First-principles data

* Al3TaZr4 [I4/mcm, no. 140], (310) surface: DFT-PBEsol E_surf 2.1 J m⁻²
* BaRh2Ge4S6 [Pbca], (001) surface: DFT (r2SCAN) E_surf 0.7 J m⁻²
* cubic perovskite strontium zirconate, (110) surface: DFT (r2SCAN) E_surf 1.2 J m⁻²
* CrB-type ScSi [Cmcm], (101) surface: r2SCAN+rVV10 E_surf 1.5 J m⁻²